A surface Ru atom (bonded to 6 Al and 4 Ru, and to N of the adsorbate; 0.1 Å above the adsorbate-free surface's top heavy atom; one of 2 alike) beside intact adsorbed benzotriazole on bare RuAl(110) (coverage 1.00 per nm²) was studied in r²SCAN+rVV10, where its minimum bond distance r_min(Ru–Al) equals 2.55 angstrom, its longest Ru–Al bond length equals 2.69 angstrom, its smallest bond length d(Ru–Ru) equals 2.93 angstrom, its maximum Ru–Ru bond length equals 3.07 angstrom and its ruthenium–nitrogen bond distance to the adsorbate equals 2.13 angstrom.